DFT results

[GGA-PBEsol] KNaPb7 [P3m1] (remark: doubtful: it includes the strain energy of another functional's geometry): ΔH_mix relative to K2Pb7 (P-3m1) and Na2Pb7 (P-3m1) = 1.869 meV atom⁻¹